DFT results

Task: estimate the scalar-relativistic PBE0 result for an isolated system of one neutral calcium atom and one neutral manganese atom (lowest-energy electronic solution found, classical scattering integral over the repulsive part of the pair potential, energy as E_CM) (remark: not checked against measurements).
Answer: MTCS at 100 eV 3.04 Å², MTCS at 300 eV 1.81 Å², MTCS at 1000 eV 0.970 Å² and MTCS at 3000 eV 0.464 Å²

Q: What does ωB97M-V//ωB97X-D3(BJ) give for ClO⁻ → Cl⁻ + O (gas phase) (remark: not checked against measurements)?
A: The E_diss at 0 K is 1.39 eV.

Task: estimate the CCSD(T)//ωB97X-D3(BJ) result for the gas-phase dissociative ionization e⁻ + Si(NH2)(OMe)2 → Si(OMe)2 + NH2⁺ + 2 e⁻ (remark: not checked against measurements).
Answer: 0 K thermochemical threshold energy 13.54 eV

Q: What does ωB97M-V/SMD//B3LYP-D4 with no outer waters give for [NiF(H2O)5]⁺ in aqueous solution (geometry: octahedral, multiplicity: 3)?
A: The energy of the highest occupied molecular orbital is -10.539 eV, the orbital energy of the possibly diffuse LUMO is 0.488 eV, the Gibbs energy of solvation in a continuum solvent is -361.5 kJ/mol and the magnitude of the dipole moment with the center of mass as origin is 8.27 D.

Task: estimate the RPBE at r2SCAN's lattice result for the carbon-titanium pair (C_Si–Ti_Si) in 4H-SiC (#186) (4H polytype, charge 0, C1 symmetry, local vibrational mode: the highest of 5 found about its light atoms, mostly of atoms other than the defect's C, in a phonon gap) (remark: its lab check passed, but had no case like this; the defect has a further local mode, which wasn't calculated).
Answer: harmonic vibrational frequency 720 cm^-1

Q: What does GGA-PBEsol give for Gd,Nb-codoped polar orthorhombic HfO2 (Pca2₁) with 6.25% Gd and 6.25% Nb on the cation sites (zero stress, one Hf28Gd2Nb2O64 special quasirandom structure (SQS)) (remark: not checked against measurements)?
A: The lattice constant a is 5.241 Å, the b lattice parameter is 5.036 Å and the c is 5.058 Å.

Task: estimate the HISS + transition-state theory with a kT/h prefactor result for regular Zn-O bond near the a-Al2O3/a-InGaZn4O7 interface (0.2 Å into the amorphous Al2O3 from interface 1, total charge 0, reaction: Zn-O + H2 → Zn-H + H-O) (remark: one path at one site in one model; not checked against measurements).
Answer: log10 of the ZPE-corrected forward rate constant in s⁻¹ at 125 °C -10.0, log10 of the ZPE-corrected forward rate constant in s⁻¹ at 400 °C -0.4, log10 of the ZPE-corrected reverse rate constant in s⁻¹ at 125 °C 7.8 and log10 of the ZPE-corrected reverse rate constant in s⁻¹ at 400 °C 10.1

Task: estimate the rev-vdW-DF2 result for the decomposition of adsorbed Ir(cyclo[C(CHCH3)CHCHCHCH]) to an adsorbed iridium atom and adsorbed cyclo[C(CHCH3)CHCHCHCH] on the IrAl(110) surface terminated by both aluminum and iridium (remark: this method puts whole depositions too far uphill).
Answer: reaction energy for separately adsorbed reactants and products 0.77 eV